Task: estimate the SevenNet-0 (machine-learned potential) result for K2CP2 (I4/mmm).
Answer: elastic constant C11 17.96 GPa, elastic constant C12 3.52 GPa, elastic constant C13 2.15 GPa, elastic constant C33 11.97 GPa and elastic constant C44 -0.30 GPa

Task: estimate the vdW-DF-cx result for face-centered cubic Ta (remark: doubtful: the cell is unstable against strain in DFT).
Answer: elastic constant C11 117.3 GPa, elastic constant C12 262.9 GPa and elastic constant C44 52.71 GPa

Q: What does DFT (PBEsol) give for Mg2Hf2C (R-3m, #166) (remark: doubtful: the cell is unstable against strain in DFT)?
A: The elastic constant C11 is 147.4 GPa, the elastic constant C12 is 86.35 GPa, the elastic constant C13 is 22.94 GPa, the elastic constant C33 is 151.8 GPa and the elastic constant C44 is -288.4 GPa.

Q: What does DFT-LDA give for TaPt (Pm-3m) (remark: doubtful: the cell is unstable against strain in DFT)?
A: The elastic constant C11 is 129.7 GPa, the elastic constant C12 is 332.3 GPa and the elastic constant C44 is 39.27 GPa.

Q: What does PET-MAD-S 1.6 (machine-learned potential) give for PtFr2H4 (I4/mmm, #139)?
A: The elastic constant C11 is 7.89 GPa, the elastic constant C12 is 12.81 GPa, the elastic constant C13 is 9.59 GPa, the elastic constant C33 is 28.12 GPa and the elastic constant C44 is 3.00 GPa.

Q: What does DFT (PBEsol) give for CuCsBr2I (I4/mmm, #139) (remark: doubtful: the cell is unstable against strain in DFT)?
A: The elastic constant C11 is 38.35 GPa, the elastic constant C12 is 7.77 GPa, the elastic constant C13 is 4.57 GPa, the elastic constant C33 is 31.21 GPa and the elastic constant C44 is 5.39 GPa.

Q: What does SevenNet-l3i5 (machine-learned potential) give for Pt6Zr2B (Fm-3m, #225)?
A: The elastic constant C11 is 244.4 GPa, the elastic constant C12 is 176.1 GPa and the elastic constant C44 is -189.2 GPa.

Task: estimate the PET-MAD-S 1.6 (machine-learned potential) result for KGaTe2 (I-42d) (remark: doubtful: the cell is unstable against strain in DFT).
Answer: elastic constant C11 48.75 GPa, elastic constant C12 17.83 GPa, elastic constant C13 14.87 GPa, elastic constant C33 18.48 GPa and elastic constant C44 10.91 GPa

Q: What does vdW-DF-cx give for CS2 (P4_2/mnm, #136)?
A: The elastic constant C11 is 3.95 GPa, the elastic constant C12 is 3.69 GPa, the elastic constant C13 is 2.31 GPa, the elastic constant C33 is 5.27 GPa and the elastic constant C44 is 2.34 GPa.

Task: estimate the MACE-MPA-0 (machine-learned potential) result for VSn2Al3Ca3O14 (P321, #150).
Answer: elastic constant C11 46.87 GPa, elastic constant C12 149.4 GPa, elastic constant C13 65.25 GPa, elastic constant C33 193.5 GPa and elastic constant C44 17.78 GPa

Task: estimate the r2SCAN meta-GGA result for PtRu (Pm-3m, #221) (at the lattice parameters of RuAl) (remark: doubtful).
Answer: elastic constant C11 324.8 GPa

Task: estimate the r2SCAN meta-GGA result for V2Zr (P6/mmm, #191) (remark: doubtful: the cell is unstable against strain in DFT).
Answer: elastic constant C11 132.6 GPa, elastic constant C12 187.6 GPa, elastic constant C13 108.5 GPa, elastic constant C33 150.2 GPa and elastic constant C44 3.42 GPa

Q: What does SevenNet-l3i5 (machine-learned potential) give for Au6Si (R-3m)?
A: The elastic constant C11 is 121.5 GPa, the elastic constant C12 is 152.9 GPa, the elastic constant C13 is 108.9 GPa, the elastic constant C33 is 117.8 GPa and the elastic constant C44 is -21.03 GPa.

Task: estimate the SevenNet-0 (machine-learned potential) result for CdNaAsO4 (I-4, #82) (at the lattice parameters of NaZnAsO4).
Answer: elastic constant C11 59.74 GPa, elastic constant C12 41.05 GPa, elastic constant C13 34.45 GPa, elastic constant C33 19.65 GPa and elastic constant C44 15.39 GPa

Task: estimate the DFT (PBEsol) result for HgAt (Fm-3m) (remark: doubtful: the cell is unstable against strain in DFT).
Answer: elastic constant C11 20.84 GPa, elastic constant C12 37.75 GPa and elastic constant C44 3.84 GPa

Q: What does SevenNet-l3i5 (machine-learned potential) give for CuBaPSe4 (I-4, #82) (at the lattice parameters of BaCuPS4)?
A: The elastic constant C11 is 45.08 GPa, the elastic constant C12 is 41.84 GPa, the elastic constant C13 is 43.48 GPa, the elastic constant C33 is 40.91 GPa and the elastic constant C44 is -25.33 GPa.

Task: estimate the DFT (PBEsol) result for AgCa2AlTe4 (I-42m).
Answer: elastic constant C11 36.56 GPa, elastic constant C12 32.73 GPa, elastic constant C13 32.32 GPa, elastic constant C33 51.45 GPa and elastic constant C44 -4.58 GPa

Task: estimate the r2SCAN meta-GGA result for PtCoAs (F-43m, #216) (remark: doubtful: the cells may be in different spin or electronic states, so their differences needn't come from the stated change).
Answer: elastic constant C11 189.3 GPa and elastic constant C12 116.0 GPa

Q: What does DFT (PBEsol) give for ThCu2P2 (P-3m1)?
A: The elastic constant C11 is 219.5 GPa, the elastic constant C12 is 63.96 GPa, the elastic constant C13 is 83.31 GPa, the elastic constant C33 is 231.4 GPa and the elastic constant C44 is 1.03 GPa.

Q: What does MACE-MPA-0 (machine-learned potential) give for Cd2NaCsP2 (P4mm, #99)?
A: The elastic constant C11 is 51.01 GPa, the elastic constant C12 is 8.57 GPa, the elastic constant C13 is 7.54 GPa, the elastic constant C33 is 18.11 GPa and the elastic constant C44 is -7.87 GPa.

Task: estimate the CHGNet 0.3.0 (machine-learned potential) result for Ti2ZrSnO8 (P422, #89).
Answer: elastic constant C11 214.5 GPa, elastic constant C12 196.9 GPa, elastic constant C13 116.7 GPa, elastic constant C33 367.7 GPa and elastic constant C44 -23.15 GPa

Q: What does SevenNet-l3i5 (machine-learned potential) give for B2 HfRh?
A: The elastic constant C11 is 169.2 GPa, the elastic constant C12 is 180.4 GPa and the elastic constant C44 is 38.46 GPa.

Q: What does MACE-MPA-0+D3(BJ) (machine-learned potential) give for Zn2Mg2S3Te (R3m, #160)?
A: The elastic constant C11 is 75.60 GPa, the elastic constant C12 is 42.88 GPa, the elastic constant C13 is 37.32 GPa, the elastic constant C33 is 110.2 GPa and the elastic constant C44 is -3.89 GPa.

Task: estimate the PET-OMat-S (machine-learned potential) result for Pd6Te (R-3m, #166).
Answer: elastic constant C11 217.9 GPa, elastic constant C12 127.4 GPa, elastic constant C13 93.59 GPa, elastic constant C33 251.9 GPa and elastic constant C44 17.96 GPa

Task: estimate the DFT (PBEsol) result for Fe3VTa2 (R-3m, #166).
Answer: elastic constant C11 413.5 GPa, elastic constant C12 169.8 GPa, elastic constant C13 165.2 GPa, elastic constant C33 333.3 GPa, elastic constant C44 80.03 GPa and Poisson's ratio (Hill average) 0.320

Q: What does DFT-LDA give for Mn3Ge (Pm-3m, #221)?
A: The elastic constant C11 is 271.6 GPa, the elastic constant C12 is 213.6 GPa, the elastic constant C44 is 144.7 GPa and the Poisson's ratio (Hill average) is 0.351.

Q: What does MACE-MPA-0 (machine-learned potential) give for Sn2Ga3 (R-3m, #166)?
A: The elastic constant C11 is 54.80 GPa, the elastic constant C12 is 31.99 GPa, the elastic constant C13 is 39.93 GPa, the elastic constant C33 is 45.06 GPa and the elastic constant C44 is 19.53 GPa.

Task: estimate the MACE-MPA-0 (machine-learned potential) result for Ir4Ca4Si3Ge (R3, #146).
Answer: elastic constant C11 108.9 GPa, elastic constant C12 80.46 GPa, elastic constant C13 70.00 GPa, elastic constant C33 132.5 GPa and elastic constant C44 10.28 GPa

Task: estimate the PET-OMAD-S (machine-learned potential) result for AlPt2Lu (Fm-3m, #225) (remark: doubtful: the cell is unstable against strain in DFT).
Answer: elastic constant C11 152.4 GPa, elastic constant C12 149.5 GPa and elastic constant C44 -42.11 GPa

Task: estimate the PET-OMat-S (machine-learned potential) result for AlCu9NiCo (P3m1, #156).
Answer: elastic constant C11 254.0 GPa, elastic constant C12 111.5 GPa, elastic constant C13 73.68 GPa, elastic constant C33 289.0 GPa and elastic constant C44 33.50 GPa

Q: What does SevenNet-l3i5 (machine-learned potential) give for Al2Ca3S5Se (R3, #146)?
A: The elastic constant C11 is 22.01 GPa, the elastic constant C12 is 26.44 GPa, the elastic constant C13 is 11.93 GPa, the elastic constant C33 is 54.94 GPa and the elastic constant C44 is -1.17 GPa.

Q: What does MACE-MPA-0 (machine-learned potential) give for Pd3Mn2Ge (P-3m1, #164) (pressure: 6 GPa)?
A: The elastic constant C11 is 257.1 GPa, the elastic constant C12 is 154.6 GPa, the elastic constant C13 is 121.4 GPa, the elastic constant C33 is 274.9 GPa and the elastic constant C44 is 22.30 GPa.